NbTaVC3 (space group I4mm); PBEsol; incompressibility: 320 GPa
antifluorite lithium selenide (space group Fm-3m); PBEsol; incompressibility: 35 GPa